First-principles data

compound & symmetry & system & functional & remark & result \\
\hline
hexagonal GaN & - & interstitial gallium, M$_{tot}$ = 0 μ_B at q = +3, M$_{tot}$ = 1 μ_B at q = +2 & HSE06 & from an extrapolated curve; such barriers missed their lab check, and real ones can be far lower & electron capture barrier E$_{b}$ (classical, CCD, initial charge state q = +3) 0.05 eV; electron capture barrier from Marcus theory (initial charge state +3) 0.05 eV; Marcus activation energy for hole capture by the defect in charge state +2 0.44 eV \\
alpha-quartz SiO2 & P3221 & Hg on Si's site, net spin 1 μB at charge +1 and 0 μB at charge 0 & HISS & it has rearranged away from the named sites; the same atoms are lower as another defect; from an extrapolated curve; such barriers missed their lab check, and real ones can be far lower & height of the crossing point above the initial-state minimum in the configuration coordinate diagram, hole capture at q = 0 0.01 eV \\
monoclinic HfO2 & P21/c & Br on O's site, on the O site with 3 Hf neighbours at a mean 2.08 Å, net spin 0 μB at charge +1 and 1 μB at charge 0 & r2SCAN & from an extrapolated curve; such barriers missed their lab check, and real ones can be far lower & electron capture barrier E$_{b}$ (classical, CCD, initial charge state q = +1) 0.07 eV; electron capture barrier from Marcus theory (initial charge state +1) 0.09 eV \\
ZnGaInO$_{4}$ & P2/m & manganese substitutional on gallium, ordered cation arrangement, net magnetization 4 μB (q = 0), 5 μB (q = -1) & DD-r2SCAN & such barriers missed their lab check, and real ones can be far lower & electron capture barrier E$_{b}$ (classical, CCD, initial charge state q = 0) 0.08 eV; electron capture barrier from Marcus theory (initial charge state 0) 0.07 eV; height of the crossing point above the initial-state minimum in the configuration coordinate diagram, hole capture at q = -1 0.71 eV; Marcus activation energy for hole capture by the defect in charge state -1 0.50 eV \\
4H-SiC & - & complex formed by a phosphorus substitutional on silicon and interstitial hydrogen, Si_h site, net magnetic moment 0 μB at q = +2 and 1 μB at q = +1, not the lowest-energy form but a metastable one at q = +2 & DD-r2SCAN & one charge is never the lowest (negative U); the pair isn't bound at some charges; one vibration describes it poorly; such barriers missed their lab check, and real ones can be far lower & height of the crossing point above the initial-state minimum in the configuration coordinate diagram, hole capture at q = +1 0.24 eV \\
diamond cubic Si & Fd-3m & Ni on Si's site, net spin 1 μB at charge +1 and 0 μB at charge 0 & HISS & the spin is unsure; a lower electronic state was found; the carrier changes its orbital on the way; from an extrapolated curve; such barriers missed their lab check, and real ones can be far lower & height of the crossing point above the initial-state minimum in the configuration coordinate diagram, hole capture at q = 0 0.00 eV \\
beta-Si3N4 & P63/m & Zn on Si's site, net spin 1 μB at charge +1 and 2 μB at charge 0 & HISS & the spin is unsure; a lower electronic state was found; one vibration describes it poorly; the carrier changes its orbital on the way; such barriers missed their lab check, and real ones can be far lower & electron capture barrier E$_{b}$ (classical, CCD, initial charge state q = +1) 1.32 eV \\
beta-Ga$_{2}$O$_{3}$ & C2/m & interstitial nitrogen, overall spin moment 1 μB when the defect charge is +2, 2 μB when it is +1, metastable arrangement when it is +2 & r2SCAN & the host also self-traps holes; such barriers missed their lab check, and real ones can be far lower & height of the crossing point above the initial-state minimum in the configuration coordinate diagram, hole capture at q = +1 0.12 eV \\